First-principles data

r2SCAN+rVV10 run on Rh4CoNi5 (100) (C2/m), 19.1 Å film (remark: doubtful: it includes the strain energy of another functional's geometry) finished: surface energy per unit area = 2.70 J/m2
r2SCAN+SOC run on Ti3Pd4 (001) (I4/mmm), 10.2 Å film (remark: doubtful: it includes the strain energy of another functional's geometry) finished: surface energy per unit area = 2.22 J/m2
DFT-LDA run on VCoAs (001) (Pnma), 13.7 Å film (remark: doubtful: it includes the strain energy of another functional's geometry) finished: surface energy per unit area = 2.43 J/m2
GGA-PBEsol run on CaGa2SiN4 (I-42m), (100) surface, 12.3 Å film finished: surface energy per unit area = 2.27 J/m2